Simulation summary

DFT-r2SCAN run on PdPb2 (space group No. 140) finished: bare plasma frequency ω_pl = 5.61 eV, RMS Fermi velocity = 7.73 ×10⁵ m/s, ρ·λ = 12.8 ×10⁻¹⁶ Ω m², lowest Drude plasma frequency = 5.41 eV, largest principal plasma frequency = 5.70 eV, ρ × λ (best axis) = 12.3 ×10⁻¹⁶ Ω m²
r2SCAN+rVV10 run on CuInTiTe3 (space group No. 11) finished: bare plasma frequency ω_pl = 0.67 eV, RMS Fermi velocity = 2.04 ×10⁵ m/s, ρ·λ = 258 ×10⁻¹⁶ Ω m², lowest Drude plasma frequency = 0.36 eV, largest principal plasma frequency = 0.92 eV, ρ × λ (best axis) = 146 ×10⁻¹⁶ Ω m²
DFT-r2SCAN run on Hf2NiPtCu2Al2 (space group P-4m2) finished: bare plasma frequency ω_pl = 3.49 eV, RMS Fermi velocity = 4.41 ×10⁵ m/s, ρ·λ = 18.7 ×10⁻¹⁶ Ω m²
DFT-r2SCAN run on MnRh3Ge2 (space group No. 194) finished: bare plasma frequency ω_pl = 4.83 eV, RMS Fermi velocity = 5.51 ×10⁵ m/s, ρ·λ = 12.7 ×10⁻¹⁶ Ω m², lowest Drude plasma frequency = 3.26 eV, largest principal plasma frequency = 5.45 eV, ρ × λ (best axis) = 9.93 ×10⁻¹⁶ Ω m²
DFT-r2SCAN run on Mg2NiRh5B2 (space group No. 127) finished: bare plasma frequency ω_pl = 4.18 eV, RMS Fermi velocity = 4.75 ×10⁵ m/s, ρ·λ = 14.8 ×10⁻¹⁶ Ω m², lowest Drude plasma frequency = 2.66 eV, largest principal plasma frequency = 6.18 eV, ρ × λ (best axis) = 7.19 ×10⁻¹⁶ Ω m²
DFT-r2SCAN run on ScFeP (space group No. 11) finished: bare plasma frequency ω_pl = 1.53 eV, RMS Fermi velocity = 2.03 ×10⁵ m/s, ρ·λ = 47.1 ×10⁻¹⁶ Ω m², lowest Drude plasma frequency = 1.29 eV, largest principal plasma frequency = 1.67 eV, ρ × λ (best axis) = 41.1 ×10⁻¹⁶ Ω m²
DFT-r2SCAN run on La4NiSn8 (space group Pmm2) finished: bare plasma frequency ω_pl = 3.26 eV, RMS Fermi velocity = 5.78 ×10⁵ m/s, ρ·λ = 28.7 ×10⁻¹⁶ Ω m², lowest Drude plasma frequency = 1.25 eV, largest principal plasma frequency = 4.15 eV, ρ × λ (best axis) = 17.8 ×10⁻¹⁶ Ω m²
DFT-r2SCAN run on Sr2Cu2ZnAl (space group No. 72) finished: bare plasma frequency ω_pl = 4.26 eV, RMS Fermi velocity = 5.06 ×10⁵ m/s, ρ·λ = 15.1 ×10⁻¹⁶ Ω m², lowest Drude plasma frequency = 2.72 eV, largest principal plasma frequency = 4.90 eV, ρ × λ (best axis) = 11.7 ×10⁻¹⁶ Ω m²
DFT-r2SCAN run on Ba10Al3Ge7 (space group P63/mcm) finished: bare plasma frequency ω_pl = 0.96 eV, RMS Fermi velocity = 2.15 ×10⁵ m/s, ρ·λ = 122 ×10⁻¹⁶ Ω m², lowest Drude plasma frequency = 0.70 eV, largest principal plasma frequency = 1.34 eV, ρ × λ (best axis) = 68.0 ×10⁻¹⁶ Ω m²
DFT-r2SCAN run on Ti6MoIr5 (space group No. 65) finished: bare plasma frequency ω_pl = 4.32 eV, RMS Fermi velocity = 4.11 ×10⁵ m/s, ρ·λ = 11.7 ×10⁻¹⁶ Ω m², lowest Drude plasma frequency = 3.49 eV, largest principal plasma frequency = 5.57 eV, ρ × λ (best axis) = 7.22 ×10⁻¹⁶ Ω m²
DFT-r2SCAN run on LaYPdAg (space group No. 38) finished: bare plasma frequency ω_pl = 3.80 eV, RMS Fermi velocity = 4.60 ×10⁵ m/s, ρ·λ = 16.5 ×10⁻¹⁶ Ω m², lowest Drude plasma frequency = 3.14 eV, largest principal plasma frequency = 4.09 eV, ρ × λ (best axis) = 14.1 ×10⁻¹⁶ Ω m²
DFT-r2SCAN run on MgCoRhSi (space group F-43m) finished: bare plasma frequency ω_pl = 4.36 eV, RMS Fermi velocity = 5.84 ×10⁵ m/s, ρ·λ = 16.4 ×10⁻¹⁶ Ω m²
DFT-r2SCAN run on Ca2Pt3AuSn4 (space group No. 115) finished: bare plasma frequency ω_pl = 4.75 eV, RMS Fermi velocity = 7.08 ×10⁵ m/s, ρ·λ = 16.0 ×10⁻¹⁶ Ω m², lowest Drude plasma frequency = 2.83 eV, largest principal plasma frequency = 5.46 eV, ρ × λ (best axis) = 12.1 ×10⁻¹⁶ Ω m²
DFT-r2SCAN run on Pd8Au2S (space group P-1) finished: bare plasma frequency ω_pl = 3.52 eV, RMS Fermi velocity = 3.86 ×10⁵ m/s, ρ·λ = 16.2 ×10⁻¹⁶ Ω m², lowest Drude plasma frequency = 3.39 eV, largest principal plasma frequency = 3.72 eV, ρ × λ (best axis) = 14.6 ×10⁻¹⁶ Ω m²
DFT-r2SCAN run on Sc2Ag (space group No. 63) finished: bare plasma frequency ω_pl = 3.26 eV, RMS Fermi velocity = 2.71 ×10⁵ m/s, ρ·λ = 13.8 ×10⁻¹⁶ Ω m², lowest Drude plasma frequency = 2.79 eV, largest principal plasma frequency = 3.68 eV, ρ × λ (best axis) = 12.0 ×10⁻¹⁶ Ω m²
DFT-r2SCAN run on Ta3FeN (space group Cmcm) finished: bare plasma frequency ω_pl = 2.41 eV, RMS Fermi velocity = 2.31 ×10⁵ m/s, ρ·λ = 22.7 ×10⁻¹⁶ Ω m², lowest Drude plasma frequency = 2.16 eV, largest principal plasma frequency = 2.70 eV, ρ × λ (best axis) = 18.6 ×10⁻¹⁶ Ω m²